First-principles data

LAK on r2SCAN geometries run on amorphous multicomponent oxide with In, Ga and Zn cations in a mole ratio of 2:1:1, In atom (bonded to 5 O; 3.69 Å from the defect) at an O vacancy (charge +2; the missing O was bonded to 3 In; nearest metals In at 2.2 Å, In at 2.5 Å, Ga at 2.7 Å, Zn at 2.7 Å and Zn at 2.8 Å) (remark: such values missed their lab check, which had only other elements; a learned potential made the glass; includes a lasting rearrangement of the glass) finished: quadrupole coupling C_Q of ¹¹⁵In = -295 MHz
ωB97M-V//ωB97X-D3(BJ) run on gas-phase dissociative electron attachment e⁻ + AsH(NMe2) → As(NMe2) + H⁻ (remark: not checked against measurements; a ground state's spin is unsure) finished: thermochemical threshold energy at 0 K = 2.16 eV
LAK on r2SCAN geometries run on amorphous InGaZnO4 of low density (4.75 g/cm³), O atom (neighbours Ga at 1.83 Å (which has 3 O), In at 2.12 Å (5 O), In at 2.14 Å (6 O); 2.92 Å from the defect) at an O vacancy holding one H (charge 0; as H on metal; the missing O was bonded to 2 Ga and 1 Zn; nearest metals Zn at 1.7 Å, Ga at 1.7 Å, Ga at 2.7 Å, Ga at 3.6 Å and In at 3.8 Å) (remark: not checked against measurements; a learned potential made the glass; it may ionize in a larger cell; this form is never the stable one in HSE06) finished: isotropic ¹⁷O hyperfine coupling = -63.1 MHz, principal ¹⁷O hyperfine value (smallest in size) = -54.8 MHz, principal ¹⁷O hyperfine value (middle in size) = -55.2 MHz, principal ¹⁷O hyperfine value (largest in size) = -79.4 MHz
r²SCAN run on WC [P-6m2], free-standing 0.99 nm thick (0001) film, 7 atomic layers, both faces W-terminated finished: density of states at the Fermi level = 0.218 states/(eV atom)